Calculated properties

## orthorhombic Rh3Ni (No. 69)
PET-OMat-S (machine-learned potential) results
V/N: 13 Å³/atom

## orthorhombic SrCu2O3 (No. 59), substitutional H impurity at the O site (6-fold site), substituted fraction x = 1/24
HSE06 results
remark: doubtful: it includes the strain energy of another functional's geometry
ΔE_sub: 2.3 eV

## Cs2UBr6 (Fm-3m)
MGGAC results
magnetization M: 0.2 μB/atom

## Hf2ZrSiC4 (P3m1), B substituting for Si, 1 in 4
r²SCAN+D3(BJ)-ATM results
net magnetic moment of the simulation cell (spin only): 1 Bohr magnetons
maximum site-projected spin moment: 0.350 Bohr magnetons

## cubic LiZrRhSn (No. 216)
LDA results
CBM effective mass: 2.88 m_e

## tetragonal Ba3LaTi4O12 (No. 123), neutral Ba vacancy (site 2 of 3), 40-atom supercell
PBEsol results
electronic density of states near the Fermi level (within about 0.4 eV): 0.000 states/eV per atom

## Ba2Sr8Mg (P4/mmm), neutral Ba vacancy, 33-atom cell, from the pure elements
PBEsol results
formation energy: 1.1 eV

## triclinic SrHf14Si9 (No. 1), dopants far apart
HSE06 results
electronic density of states near the Fermi level (within about 0.4 eV): 0.395 states/eV per atom

## trigonal RuCu8Al3 (No. 156)
MACE-MPA-0 (machine-learned potential) results
elastic stiffness coefficient c44: 37.23 GPa
ν_VRH: 0.376

## trigonal YSc3In2N6 (No. 164), neutral N vacancy (next to 3 In and 3 Y), 36-atom supercell
r2SCAN results
average nearest-neighbor outward relaxation at the defect site: 0.039 Å
largest displacement of a host atom: 0.069 Å

## rhombohedral ordered Ba0.8Sr0.2Te (No. 166), substitutional As impurity at the Te site (site 2 of 3), substituted fraction x = 1/20
PBEsol results
net magnetic moment of the simulation cell (spin only): 0.963 Bohr magnetons
maximum site-projected spin moment: 0.535 Bohr magnetons

## tetragonal VGeO4 (No. 109), (1 1 0) slab, 4.4 Å thick film
WC results
remark: doubtful: it includes the strain energy of another functional's geometry
surface energy per unit area: 1.0 J m⁻²